* Li10AuN3 [Pmmm]: r2SCAN with spin-orbit coupling r²SCAN bandgap E_g with SOC 0.29 eV
* cubic AcAs [Fm-3m, cubic]: r2SCAN with spin-orbit coupling r²SCAN bandgap E_g with SOC 0.18 eV, topological gap Δ_topo at the r2SCAN level 0.00 eV
* tetragonal La2SbN [P4/nmm, tetragonal]: r2SCAN with spin-orbit coupling r²SCAN bandgap E_g with SOC 0.00 eV, topological gap Δ_topo at the r2SCAN level 0.00 eV
* tetragonal RbCdAs [P4/nmm, tetragonal]: r2SCAN with spin-orbit coupling r²SCAN bandgap E_g with SOC 0.55 eV
* Bi2TeI [R-3m]: r2SCAN with spin-orbit coupling r²SCAN bandgap E_g with SOC 0.02 eV, topological gap Δ_topo at the r2SCAN level 0.00 eV
* tetragonal BaMg2Ge2 [P4/nmm, tetragonal]: r2SCAN with spin-orbit coupling r²SCAN bandgap E_g with SOC 0.00 eV
* NaCl-type stannous sulfide: r2SCAN with spin-orbit coupling r²SCAN bandgap E_g with SOC 0.16 eV, topological gap Δ_topo at the r2SCAN level 0.00 eV
* tetragonal SrCdBiSb [I4/mmm, tetragonal]: r2SCAN with spin-orbit coupling r²SCAN bandgap E_g with SOC 0.00 eV, topological gap Δ_topo at the r2SCAN level 0.00 eV